We ran r2SCAN on ZrO<sub>2</sub>:Ti (12.5 cat%) in the monoclinic P21/c phase (-2% biaxial strain relative to the polar phase's (001) plane, lowest-energy orientation for this phase, one Zr<sub>28</sub>Ti<sub>4</sub>O<sub>64</sub> SQS cell) (remark: not checked against measurements) and found that its ΔE vs. polar Pca21 film is -46.4 meV per formula unit.